Calculated properties

Th4B2C5 (space group C2/m) was studied in r²SCAN, where its RMS Fermi velocity vF,rms equals 3.11 10⁵ m/s, its a-axis plasma energy ħω_p equals 1.47 eV, its unscreened plasma frequency along b equals 1.80 eV and its plasma frequency for light polarized along c equals 1.38 eV.
Within r²SCAN, SrPd (space group Cmcm) is found to have an RMS Fermi velocity vF,rms of 4.03 10⁵ m/s, an a-axis plasma energy ħω_p of 1.84 eV, an unscreened plasma frequency along b of 1.88 eV and a plasma frequency for light polarized along c of 2.15 eV.
AuGe2 (space group Pnnm) was studied in r²SCAN, where its RMS Fermi velocity vF,rms equals 10.09 10⁵ m/s, its a-axis plasma energy ħω_p equals 6.24 eV, its unscreened plasma frequency along b equals 3.82 eV and its plasma frequency for light polarized along c equals 6.72 eV.
Pt3Cu4Zn (space group Immm) was studied in r²SCAN, where its RMS Fermi velocity vF,rms equals 6.18 10⁵ m/s, its a-axis plasma energy ħω_p equals 5.68 eV, its unscreened plasma frequency along b equals 4.46 eV and its plasma frequency for light polarized along c equals 4.82 eV.